Simulation summary

tetragonal ZnCuAgGeTe<sub>4</sub> (I-4, No. 82) by r2SCAN -> I<sub>IR</sub> of the most intense line 214 km/mol per formula unit, volume-normalized sum of all IR mode intensities 3.23 km/mol per Å³, relative contribution of the strongest band to the total infrared intensity 29 %, maximum zone-center phonon frequency without the nonanalytic correction 218 cm⁻¹
rock-salt lead polonide by r2SCAN -> I<sub>IR</sub> of the most intense line 1247 km/mol per formula unit, volume-normalized sum of all IR mode intensities 16.84 km/mol per Å³, relative contribution of the strongest band to the total infrared intensity 100 %
monoclinic TaFeCaSrO<sub>6</sub> (P2<sub>1</sub>, No. 4) by r2SCAN -> I<sub>IR</sub> of the most intense line 2192 km/mol per formula unit, volume-normalized sum of all IR mode intensities 112.85 km/mol per Å³, relative contribution of the strongest band to the total infrared intensity 16 %, maximum zone-center phonon frequency without the nonanalytic correction 818 cm⁻¹